At the PET-OMat-S (machine-learned potential) level, trigonal Nb-Ni-Pt-Al compound NbNi2Pt3Al2 (P3m1, trigonal) shows a lowest optical phonon at the zone centre (negative if imaginary) of 65.27 cm⁻¹. At the PET-OMat-S (machine-learned potential) level, Hf7Ga2O6 (C2/m) shows a lowest optical phonon at the zone centre (negative if imaginary) of 72.50 cm⁻¹. At the rVV10 level, monoclinic In5BiS2Te7 (Cm, monoclinic) shows a lowest optical phonon at the zone centre (negative if imaginary) of -50.31 cm⁻¹. According to PBEsol, rhombohedral scandium yttrium gallium nitride (Sc2Y2GaN5) (R-3m, rhombohedral) has a lowest optical phonon at the zone centre (negative if imaginary) of 78.19 cm⁻¹. According to PET-MAD-S 1.6 (machine-learned potential), orthorhombic Sr-Ir-Pt-Ga compound Sr2IrPtGa4 (Amm2, orthorhombic) has a lowest optical phonon at the zone centre (negative if imaginary) of 61.23 cm⁻¹. At the HSE06 level, hexagonal Nb-Fe-Bi compound Nb6FeBi2 (P-62m, hexagonal) shows a lowest optical phonon at the zone centre (negative if imaginary) of -35.66 cm⁻¹. According to PET-OMAD-S+D3(BJ) (machine-learned potential), trigonal ordered ZrSnS3.5Se0.5 (P3m1, trigonal) has a lowest optical phonon at the zone centre (negative if imaginary) of 25.39 cm⁻¹. At the SevenNet-l3i5 (machine-learned potential) level, monoclinic Al8PtHgGd2Ge4 (C2/m, monoclinic) shows a lowest optical phonon at the zone centre (negative if imaginary) of 33.47 cm⁻¹.